{"formula": "amorphous gallium-zinc oxide (1:2 Ga:Zn)", "case": "Zn atom (bonded to 4 O; 3.40 Å from the defect) at an O vacancy holding two H (charge +2; as one H on metal and a hydroxyl; the missing O was bonded to 1 Ga and 3 Zn; nearest metals Ga at 1.9 Å, Zn at 1.9 Å, Zn at 2.1 Å, Zn at 2.8 Å and Zn at 3.3 Å)", "xc": "LAK on r²SCAN geometries", "remark": "such values missed their lab check; a learned potential made the glass", "zinc-67 quadrupolar coupling C_Q [MHz]": -14.0}
{"formula": "melt-quenched amorphous InGaZnO4 (quench rate 3 K/ps)", "case": "Zn atom (bonded to 4 O; to 5 O without the defect; 3.33 Å from the defect) at interstitial H (charge +1; as a hydroxyl; nearest metals Ga at 2.3 Å, Ga at 2.7 Å, In at 2.8 Å, Zn at 2.9 Å and In at 3.0 Å)", "xc": "HSE06 on r²SCAN geometries", "remark": "such values missed their lab check; a learned potential made the glass; includes a lasting rearrangement of the glass", "zinc-67 quadrupolar coupling C_Q [MHz]": 24.2}
{"formula": "amorphous 1:1:2 indium-gallium-zinc oxide", "case": "Zn atom (bonded to 4 O; 3.23 Å from the defect) at an O vacancy (charge 0; the missing O was bonded to 1 In, 1 Ga and 1 Zn; nearest metals Ga at 1.4 Å, In at 1.8 Å, Zn at 2.4 Å, Zn at 3.2 Å and Zn at 3.3 Å)", "xc": "LAK on r²SCAN geometries", "remark": "such values missed their lab check; a learned potential made the glass; the sign means little, as η is near 1", "zinc-67 quadrupolar coupling C_Q [MHz]": 31.0}
{"formula": "amorphous 1:1:4 indium-gallium-zinc oxide", "case": "Zn atom (bonded to 3 O; to 4 O without the defect; 1.91 Å from the defect) at an O vacancy (charge 0; the missing O was bonded to 4 Zn; nearest metals Zn at 1.5 Å, Zn at 1.8 Å, Zn at 1.9 Å, Zn at 2.8 Å and Zn at 3.3 Å)", "xc": "r²SCAN", "remark": "such values missed their lab check; a learned potential made the glass", "zinc-67 quadrupolar coupling C_Q [MHz]": 16.8, "electric-field-gradient (EFG) asymmetry η": 0.81}
{"formula": "amorphous gallium-zinc oxide (1:5 Ga:Zn)", "case": "Zn atom (bonded to 4 O; 3.92 Å from the defect) at an O vacancy holding one H (charge +1; as H on metal; the missing O was bonded to 1 Ga and 2 Zn; nearest metals Ga at 1.9 Å, Zn at 2.0 Å, Zn at 2.6 Å, Zn at 2.8 Å and Zn at 2.9 Å)", "xc": "LAK on r²SCAN geometries", "remark": "such values missed their lab check; a learned potential made the glass; includes a lasting rearrangement of the glass", "zinc-67 quadrupolar coupling C_Q [MHz]": -9.7}
{"formula": "amorphous gallium-zinc oxide (1:1 Ga:Zn)", "case": "Zn atom (bonded to 4 O; 3.65 Å from the defect) (the higher in coupling of 2 such) at an O vacancy holding two H (charge +2; as one H on metal and a hydroxyl; the missing O was bonded to 2 Ga and 2 Zn; nearest metals Ga at 1.8 Å, Zn at 2.6 Å, Zn at 2.9 Å, Ga at 3.0 Å and Zn at 3.1 Å)", "xc": "LAK on r²SCAN geometries", "remark": "such values missed their lab check; a learned potential made the glass", "zinc-67 quadrupolar coupling C_Q [MHz]": -10.6}
{"formula": "amorphous In-Ga-Zn oxide (In:Ga:Zn = 2:1:2)", "case": "Zn atom (bonded to 3 O; to 4 O without the defect; 2.66 Å from the defect) at an O vacancy (charge +2; the missing O was bonded to 1 In and 3 Zn; nearest metals Zn at 1.8 Å, Zn at 2.7 Å, In at 3.1 Å, Zn at 3.5 Å and Ga at 3.6 Å)", "xc": "r²SCAN", "remark": "such values missed their lab check; a learned potential made the glass; includes a lasting rearrangement of the glass", "zinc-67 quadrupolar coupling C_Q [MHz]": 47.4, "electric-field-gradient (EFG) asymmetry η": 0.75}
{"formula": "amorphous indium-zinc oxide (1:5 In:Zn)", "case": "Zn atom (bonded to 4 O at 1.96 to 2.04 Å), defect-free, quenched sample 1", "xc": "LAK on r²SCAN geometries", "remark": "such values missed their lab check; a learned potential made the glass", "zinc-67 quadrupolar coupling C_Q [MHz]": 25.9}
{"formula": "amorphous 1:3:6 indium-gallium-zinc oxide", "case": "Zn atom (neighbours O at 1.95, 2.03, 2.09, 2.09 and 2.21 Å; nearest metal Zn at 2.67 Å; 2.82 Å from the defect) at interstitial H (charge +1; as a hydroxyl; nearest metals Zn at 2.4 Å, Zn at 2.5 Å, Zn at 2.6 Å, Zn at 2.8 Å and Zn at 2.9 Å)", "xc": "r²SCAN", "remark": "such values missed their lab check; a learned potential made the glass; includes a lasting rearrangement of the glass", "zinc-67 quadrupolar coupling C_Q [MHz]": 2.5, "electric-field-gradient (EFG) asymmetry η": 0.65}
{"formula": "amorphous gallium-zinc oxide (5:1 Ga:Zn)", "case": "Zn atom (bonded to 4 O; 3.48 Å from the defect) at an O vacancy holding one H (charge -1; as H on metal; the missing O was bonded to 3 Ga; nearest metals Ga at 1.5 Å, Ga at 1.7 Å, Ga at 2.1 Å, Ga at 3.2 Å and Ga at 3.4 Å)", "xc": "LAK on r²SCAN geometries", "remark": "such values missed their lab check; a learned potential made the glass; metals trap two of the electrons, and in HSE06 such forms are almost never as stable as charge +1", "zinc-67 quadrupolar coupling C_Q [MHz]": 18.6}
{"formula": "amorphous 4:2:3 indium-gallium-zinc oxide", "case": "Zn atom (bonded to 4 O; 3.68 Å from the defect) at an O vacancy holding one H (charge +1; as H on metal; the missing O was bonded to 1 In, 1 Ga and 1 Zn; nearest metals Ga at 1.9 Å, Zn at 2.3 Å, In at 2.6 Å, Zn at 3.0 Å and In at 3.5 Å)", "xc": "LAK on r²SCAN geometries", "remark": "such values missed their lab check; a learned potential made the glass", "zinc-67 quadrupolar coupling C_Q [MHz]": 28.7}
{"formula": "amorphous 1:2:1 indium-gallium-zinc oxide", "case": "Zn atom (bonded to 4 O; to 5 O without the defect; 2.59 Å from the defect) at an O vacancy holding one H (charge +1; as H on metal; the missing O was bonded to 1 In, 2 Ga and 1 Zn; nearest metals Ga at 1.8 Å, In at 2.0 Å, Ga at 2.5 Å, Zn at 2.6 Å and Ga at 3.7 Å)", "xc": "r²SCAN", "remark": "such values missed their lab check; a learned potential made the glass; the sign means little, as η is near 1", "zinc-67 quadrupolar coupling C_Q [MHz]": 14.0, "electric-field-gradient (EFG) asymmetry η": 0.94}